Calculated properties

crystal; symmetry; case; measured; functional; remark; result
Sr2Sn3O8; C2/m, monoclinic; -; -; r2SCAN; -; "theoretical largest energy gap near the Fermi level 3.067 eV; theoretical HOMO-LUMO gap 3.067 eV"
(110) Mg2Au3Bi surface; P4/mmm, tetragonal; slab thickness = 4.7 Å; -; HSE12s; doubtful; density of states within about 0.2 eV of the Fermi energy 0.483 states/eV per atom
Ba3SrTa4Ir4; I4mm; -; -; r2SCAN; -; E_f -0.39 eV/atom
rutile NiF2; P42/mnm; -; band gap 9.0 eV; r2SCAN+rVV10; -; "theoretical largest energy gap near the Fermi level 3.038 eV; theoretical HOMO-LUMO gap 3.038 eV"
Ir3Pt2Ni; P-1; -; -; vdW-DF2; -; density of states within about 0.4 eV of the Fermi energy 1.356 states/eV per atom
Sc2Ir3Zn; P-3m1, trigonal; -; -; r2SCAN; -; theoretical energy band gap 0.00 eV
Zr2Ni2P3; P-1, triclinic; point defect Pd_Ni (site 1 of 2), 1/8 substitution; -; WC; -; density of states within about 0.4 eV of the Fermi energy 0.454 states/eV per atom
Heusler Co2MnGa; Fm-3m; (110) surface, 4.0 Å film; -; r2SCAN; -; "density of states within about 0.2 eV of the Fermi energy 0.823 states/eV per atom; spin polarization P close to the Fermi level -46.68 %; largest atomic spin magnetic moment 3.706 μ_B"
Pd3In; P63/mmc; -; -; MS-B86bl; -; density of states within about 0.4 eV of the Fermi energy 0.863 states/eV per atom
MnFeCo2Ni4; P-4m2; -; -; r2SCAN; -; "density of states within about 0.4 eV of the Fermi energy 0.695 states/eV per atom; spin polarization P close to the Fermi level -54.20 %; largest atomic spin magnetic moment 3.547 μ_B"
(100) Ba8Ca surface; I4/mmm, tetragonal; slab thickness = 12.8 Å; -; vdW-DF-cx; -; theoretical energy band gap 0.00 eV
Ba2Au; Fd-3m; -; -; r2SCAN; -; density of states within about 0.4 eV of the Fermi energy 0.885 states/eV per atom
Mg6PtGa2; P-62m; (10-10) surface, 20.1 Å film; -; r2SCAN; -; WF 3.91 eV
(100) Tl2MnSnTe4 surface; I-42m, tetragonal; slab thickness = 12.6 Å; -; HISS; not the ground state; largest atomic spin magnetic moment 4.703 μ_B
(010) Ni2GaGe2 surface; Pmmn, orthorhombic; slab thickness = 8.2 Å; -; r2SCAN; -; density of states within about 0.2 eV of the Fermi energy 0.379 states/eV per atom
NdFe4Al8; I4/mmm; neutral Al vacancy (14-fold site), 26-atom cell; -; PBEsol; -; "density of states within about 0.4 eV of the Fermi energy 1.085 states/eV per atom; spin polarization P close to the Fermi level 17.27 %; net μ_spin per cell 17.31 μ_B; largest atomic spin magnetic moment 2.906 μ_B"
V4CrIr5; P4/mmm, tetragonal; -; -; r2SCAN-L; doubtful: it includes the strain energy of another functional's geometry; E_f -0.43 eV/atom
La4PdAg3; P4/mmm, tetragonal; -; -; PET-OMat-S (machine-learned potential); -; "C44 8.07 GPa; Poisson's ratio (Voigt–Reuss–Hill average) 0.391; longitudinal wave velocity of the polycrystalline aggregate 3.017 km/s; polycrystalline transverse sound velocity 1.275 km/s; Debye temperature ΘD from the average sound velocity 142.5 K"
Pd4Ag; Immm, orthorhombic; -; -; HSE06; -; density of states within about 0.2 eV of the Fermi energy 1.018 states/eV per atom
ordered GeS0.5Se0.5; Pmc21, orthorhombic; -; -; LDA; -; conduction-band effective mass 0.17 m_e
Ti3Nb3Si4; Amm2, orthorhombic; point defect Hf_Ti (6-fold site), 1/9 substitution; -; PBEsol; -; substitutional energy 0.08 eV
CoPt6Sn; P4/mmm, tetragonal; neutral point defect C_i, 32-atom host supercell; -; r2SCAN+rVV10; doubtful; net μ_spin per cell 1.325 μ_B
(110) MgZrPd2 surface; Fm-3m, cubic; slab thickness = 11.4 Å; -; PET-MAD-S 1.6 (machine-learned potential); -; specific surface energy 1.36 J/m2
LaAgOSe; P4/nmm, tetragonal; -; -; r2SCAN+D4; -; conduction-band effective mass 0.30 m_e
RuIr3; P63/mmc, hexagonal; point defect Pd_Ir, 1/18 substitution; -; HSE06; -; density of states within about 0.4 eV of the Fermi energy 0.868 states/eV per atom
(100) YPd2Si2 surface; I4/mmm, tetragonal; slab thickness = 10.2 Å; -; r2SCAN; -; WF 4.34 eV
Cd5HgTe6; R3; neutral Te vacancy (site 3 of 4), 24-atom cell; -; HSE06; -; "theoretical largest energy gap near the Fermi level 1.254 eV; theoretical HOMO-LUMO gap 1.254 eV"
PtAu4; I4/m; -; -; r2SCAN; -; E_f 0.02 eV/atom
CaAu2In; Fm-3m, cubic; point defect Hg_Au, 1/16 substitution; -; r2SCAN; -; density of states within about 0.4 eV of the Fermi energy 0.352 states/eV per atom
(11-20) CoCu5Al surface; R3m, rhombohedral; slab thickness = 5.1 Å; -; r2SCAN; -; WF 4.32 eV
NiAuIn4; P4/mmm, tetragonal; -; -; HSE12; -; theoretical energy band gap 0.00 eV
HfZrMoIr; F-43m, cubic; -; -; r2SCAN; -; "density of states within about 0.2 eV of the Fermi energy 0.822 states/eV per atom; avg. Fermi velocity vF 4.046 10⁵ m/s"